Simulation summary

DFT (r2SCAN) gives the Co-Ni-Ru compound Co2Ni2Ru3 (Cm, no. 8) a net magnetization of 0.9 μB/atom. BEEF-vdW predicts that the (100) surface of Cr-Fe-Ni compound CrFe5Ni6 (C2/m, no. 12) (12.1 Å thick film) (remark: doubtful) has a net magnetization of 1.1 μB/atom. DFT-PBEsol gives the (100) surface of hafnium vanadium oxide HfVO4 (C2/m, no. 12) (12.1 Å thick film) a net magnetization of 0.2 μB/atom. r2SCAN+rVV10 gives the (11-20) HNiOCl surface (P6_3mc, no. 186) (8.3 Å thick film) a net magnetization of 0.5 μB/atom. DFT-PBEsol gives the (010) surface of strontium nickel fluoride SrNiF4 (Cmc2_1, no. 36) (14.3 Å thick film) (remark: not the ground state) a net magnetization of 0.3 μB/atom. r2SCAN+D3(BJ)-ATM gives the sodium lithium copper fluoride NaLiCuF6 (P312, no. 149) a net magnetization of 0.1 μB/atom. DFT (r2SCAN) predicts that the (11-20) surface of praseodymium aluminum hydride PrAlH6 (R-3m, no. 166) (6.3 Å thick film) has a net magnetization of 0.2 μB/atom. PBEsol+SOC predicts that the Fe-Ir compound Fe5Ir (Cmmm, no. 65) has a net magnetization of 2.1 μB/atom. hybrid DFT (HSE06) predicts that a slab model of the (111) surface of Pt (~9 Å thick, outermost Pt replaced by Co) (remark: doubtful: the cells may be in different spin or electronic states, so their differences needn't come from the stated change) has a net magnetization of 1.3 μB/atom. DFT-PBEsol gives the Mn-Fe-Co compound Mn6Fe2Co (Immm, no. 71) a net magnetization of 1.3 μB/atom. HSE12s predicts that the (100) surface of Mn-Au-Zn compound MnAuZn2 (I-4m2, no. 119) (4.0 Å thick film) has a net magnetization of 1.2 μB/atom. DFT-PBEsol predicts that the (100) surface of potassium gadolinium telluride KGdTe4 (P4/nbm, no. 125) (13.5 Å thick film) has a net magnetization of 1.2 μB/atom. hybrid DFT (HSE06) predicts that the (101) surface of Fe-Rh-Zn compound Fe4Rh5Zn (P4/mmm, no. 123) (11.6 Å thick film) has a net magnetization of 1.8 μB/atom. hybrid DFT (HSE06) predicts that the (001) surface of thorium chromium sulfide ThCrS3 (Pnma, no. 62) (5.8 Å thick film) (remark: not the ground state) has a net magnetization of 0.8 μB/atom. DFT (r2SCAN) predicts that the barium manganese iridium arsenide BaMnIrAs2 (I-4m2, no. 119) (remark: not the ground state) has a net magnetization of 0.6 μB/atom. mBEEF gives a (10-10) film of Co3AuSn2 (about 11 Å thick (on the ordered crystal's own axes), with Bi for the outermost Sn) a net magnetization of 0.7 μB/atom.